DFT results

When Cd on Si's site in Si2ON2 (Cmc21) is calculated with DFT-r2SCAN, the number of unpaired electrons per defect of charge -1 is 1, the number of unpaired electrons per defect of charge -2 is 0.0 and the number of unpaired electrons per defect of charge -4 is 0.0.
We ran DFT-HSE06 on a defect pair of a substitutional aluminum impurity at the lanthanum site and an oxygen self-interstitial (Al_La–O_i) in hexagonal La2O3 (P-3m1) (global-minimum configuration found for each charge state) (remark: the supercell may bias an open shell's anisotropy; not checked against measurements) and found that its ΔE^f (q = +1, EF = Ev, hydrostatic, ΔV/V0 = -1.5%) is 29 meV, its ΔE^f (q = +1, EF = Ev, hydrostatic, ΔV/V0 = +1.5%) is -53 meV, its change in defect formation energy at -2% biaxial strain in the (001) plane for charge state +1, with the Fermi level at the VBM is -392 meV, its strain-induced shift in formation energy for the lowest-energy defect orientation, uniaxial stress along [100], -1% strain, q = +1, EF = E_VBM is -42 meV and its strain-induced shift in formation energy for the lowest-energy defect orientation, uniaxial stress along [100], +1% strain, q = +1, EF = E_VBM is -38 meV.
We ran DFT-r2SCAN on the Si adatom on Mo/Si-terminated A15 Mo3Si(100) (ideal cut, lowest-energy termination) (remark: not checked against measurements) and found that its E_f,eff (300 °C, stoichiometric bulk reference) is 0.76 eV.
When the aqueous cleavage of the Zr-O bond of Zr(OH)2F-OZr(OH)3 (a cluster model of ZrO2) by acid hydrolysis with H3O⁺ (3 further explicit waters, etchant at 1 mol/L, hydrolysis) is calculated with LC-ωPBE-D3(BJ)/SMD//B3LYP-D4 (remark: this method missed its lab check; includes the metal's uptake of water; the metal may hold too few waters; forms with a further bridge, which can be much lower, were left out), the G(reactant complex) − G(separated reactants) at 25 °C is -111.2 kJ/mol, the activation free energy ΔG‡ for breaking the Zr-O bond at 25 °C (referenced to infinitely separated reactants) is -52.5 kJ/mol and the Gibbs energy ΔG of the post-reactive complex relative to the reactants at infinite separation (25 °C) is -77.9 kJ/mol.
When one Ru atom on suspended single-layer 1H-MoSe2 with two vertically aligned Se vacancies, one per face (at its final position after adsorption) is calculated with r2SCAN+rVV10 (remark: this method missed its lab check), the vertical distance from the sheet midplane is 1.91 Å.
When monoclinic (P21/c) HfO2 with Sn on 18.8% of the cation sites (stress-free, one quasi-random Hf26Sn6O64 cell) is calculated with DFT-PBEsol (remark: not checked against measurements), the shortest pseudocubic lattice parameter is 5.107 Å, the length of the middle pseudocubic axis is 5.152 Å and the longest edge of the pseudocubic cell is 5.307 Å.
When wurtzite AlN with Be on 8.33% of the cation sites and Ti on 8.33% of the cation sites (stress-free, one quasi-random Al40Be4Ti4N48 cell, single domain) is calculated with r2SCAN+rVV10 (remark: not checked against measurements), the piezoelectric stress coefficient e33 is 1.76 C/m², the piezoelectric stress coefficient e31 is -0.52 C/m², the piezoelectric stress coefficient e15 is -0.21 C/m² and the e31,eff of a substrate-clamped thin film is -1.15 C/m².
We ran RPBE//rev-vdW-DF2 on H adsorbed on the Ir(111) surface with 2.5 preadsorbed EtCp ligands per nm² (1.61 nm² surface supercell) (remark: the same calculation in rev-vdW-DF2 missed its lab check on clean surfaces; the clean surface's cell may differ in width) and found that its adsorption energy relative to that on the clean surface (positive = destabilized) is 0.14 eV.
We ran r2SCAN+rVV10 on La/Cl co-substituted polar orthorhombic ZrO2, La at 3.12% of the cation sublattice and Cl at 1.56% of the anion sublattice (no applied stress, one SQS realization with cell contents Zr31LaO63Cl) (remark: not checked against measurements) and found that its a is 5.303 Å, its lattice parameter b is 5.099 Å and its c-axis lattice constant is 5.113 Å.
When one extra H2O molecule (intact or dissociated into two OH groups) in a-InGaZnO4 (cooling rate 3 K/ps) (at a site beside a void where it rests at charge 0 as two hydroxyls, with O bonded to Zn at 2.17 Å, In at 2.21 Å, Ga at 2.31 Å, and O bonded to Ga at 1.99 Å, In at 2.15 Å) is calculated with HSE06 (relaxed in HSE06) (remark: a learned potential made the glass; not checked against measurements, and a related check on crystals missed; one site in one model), the E(2 OH) − E(intact molecule) is -0.32 eV.
When the ScCl2(PH3) + Cl⁺ + 2e⁻ channel in the electron ionization of gas-phase ScCl3(PH3) is calculated with ωB97M-V//ωB97X-D3(BJ) (remark: not checked against measurements), the Eth (thermochemical, 0 K) is 18.13 eV.
When interstitial H in monoclinic ZrO2 (P21/c) (charge +1, C1 symmetry, local vibrational mode: the highest of 2, mainly a stretch of O-H) is calculated with PBEsol at r2SCAN's lattice, the ω_harm is 3282 cm-1.
We ran RPBE//rev-vdW-DF2 on the transfer of the cyclic ligand from Ni(cyclo[C(CHCH3)CHCHCHCH])* to the Si-terminated NiSi2(111) surface, leaving a bare Ni adatom (remark: a bond is so stretched that an adsorbate may be little more than its pieces) and found that its energy barrier for the surface reaction from the adsorbed initial state is 0.07 eV.
When polar orthorhombic ZrO2 (space group 29) with cation-site La at 12.5% and compensating O vacancies on 3.12% of the O sublattice (fully relaxed, one Zr28La4O62 special quasirandom structure (SQS), single-domain, x_1 along the long axis and x_3 along P, with P referenced to fluorite) is calculated with r2SCAN+rVV10 (remark: not checked against measurements; the polar phase is strongly distorted), the d31 piezoelectric coefficient is 0.3 pm/V, the d32 piezoelectric coefficient is -1.7 pm/V, the d15 piezoelectric coefficient is 2.5 pm/V and the d24 piezoelectric coefficient is 10.5 pm/V.
We ran ωB97M-V//ωB97X-D3(BJ) on the gas-phase dissociative ionization e⁻ + AlH2Et → AlH2⁺ + C2H5 + 2 e⁻ (remark: not checked against measurements) and found that its Eth (thermochemical, 0 K) is 10.29 eV.
When one NH3 molecule in a-C:H (36 at.% H, C96H54) (bottleneck in one amorphous cell, ringed by 21 C atoms, centred 1.25 Å from the closest atom of the unperturbed matrix, shortest contact d(H–H) = 1.65 Å) is calculated with transition-state theory on r2SCAN+rVV10 (remark: not checked against measurements; the glass is a bond-switching model; may hold only below about 10^4 Pa; for the intact gas, which may also react with the glass; uncertain by an order of magnitude or more; a real film may be far more permeable), the log10 P at 25 °C for that cell (dilute-gas permeability P in mol/(m·s·Pa)) is -38.8.
We ran rev-vdW-DF2 on Al(CH3)3 adsorbed on Al/Ni-terminated NiAl(110) precovered with 1.2 iPr-amd per nm² (1.64 nm² cell, iPr-amd: N,N'-diisopropylacetamidinate) (remark: this method missed its lab check on clean surfaces) and found that its adsorption energy, with more negative values meaning stronger binding is -0.52 eV.
When an O vacancy holding one H in amorphous In-Zn oxide (In:Zn = 1:1) (site average) is calculated with HSE06 + transition-state theory with r2SCAN prefactors (remark: a learned potential made the glass; not checked against measurements; in r2SCAN it would probably ionise first at some sites), the log10 hopping rate [s⁻¹], metal-bound H to OH, lowest-Ea hop, charge state +1, 100 °C is -2.5, the log10 hopping rate [s⁻¹], metal-bound H to OH, lowest-Ea hop, charge state +1, 250 °C is 1.9 and the log10 hopping rate [s⁻¹], metal-bound H to OH, lowest-Ea hop, charge state +1, 400 °C is 4.5.
When gaseous AlMe2(nBu) (name: butyldimethylaluminium) is calculated with ωB97M-V without VV10//ωB97X-D3(BJ) (remark: not checked against measurements), the mean electronic polarisability at zero frequency is 15.2 Å3.
When SrPtGe3 (I4mm) (r2SCAN structure) is calculated with DFT-r2SCAN, the Sharvin conductance per unit area through the (001) plane is 0.364 ×10¹⁵ S/m², the Sharvin conductance per unit area through the (100) plane is 0.446 ×10¹⁵ S/m², the Sharvin conductance per unit area through the (110) plane is 0.441 ×10¹⁵ S/m², the Sharvin conductance per unit area through the (101) plane is 0.441 ×10¹⁵ S/m² and the Sharvin conductance per unit area through the (111) plane is 0.438 ×10¹⁵ S/m².
We ran r2SCAN+rVV10 on the reaction O-H* + AlMe2(OiPr) → O-AlMe(OiPr)* + CH4 (AlMe2(OiPr) = isopropoxodimethylaluminium) at a full inhibitor layer of aniline (bound by aniline + OH* → C6H6N* + H2O; 4.5 per nm²), less one molecule per cell, on amorphous Al2O3 film surface with an areal OH density of 7.2/nm² (1.11 nm² surface unit cell) (remark: not checked against measurements; an unconfirmed saddle; one patch of a glass that a learned potential made; other bonds change too; the slab has a lower form) and found that its transition-state energy relative to the separated reactants is -0.45 eV, its ΔE‡ (from the adsorbed state) is 0.59 eV and its transition-state destabilization by the inhibitor (positive if raised), inhibited minus uninhibited surface at their respective best sites is 1.45 eV.
We ran LAK on r2SCAN geometries on an O atom (bonded to 2 In and 1 Ga; 2.68 Å from the defect) at interstitial H (charge -1; as a hydroxyl; nearest metals Zn at 2.4 Å, Zn at 2.6 Å, In at 2.7 Å, In at 2.7 Å and Zn at 2.8 Å) in amorphous phase of In-Ga-Zn-O with 2:1:3 cation stoichiometry (remark: such values missed their lab check; a learned potential made the glass; it may ionize in a larger cell; metals trap two of the electrons, and in HSE06 such forms are almost never as stable as charge +1; includes a lasting rearrangement of the glass) and found that its C_Q(¹⁷O) is 4.17 MHz.
When HNEtMe adsorbed on β-Si3N4(0001) with 6.0 NH2 and 6.0 NH per nm² (coverage 0.67 per nm², intact) is calculated with r2SCAN+rVV10, the slab deformation energy is 0.12 eV, the adsorbate deformation energy is 0.01 eV, the E_int between the deformed adsorbate and surface is -0.57 eV and the nonlocal correlation contribution to the adsorption energy (dispersion) is -0.21 eV.
We ran scalar-relativistic ωB97M-V on an isolated neutral Ge–Sb atom pair (ΔE = E_pair − ΣE_atom, lowest electronic state identified) (remark: not checked against measurements) and found that its pair interaction energy at an interatomic distance of 0.3 Å is 9839.2 eV, its pair interaction energy at an interatomic distance of 0.35 Å is 6635.2 eV, its pair interaction energy at an interatomic distance of 0.4 Å is 4689.3 eV, its pair interaction energy at an interatomic distance of 0.45 Å is 3311.6 eV, its pair interaction energy at an interatomic distance of 0.5 Å is 2369.1 eV and its pair interaction energy at an interatomic distance of 0.6 Å is 1315.8 eV.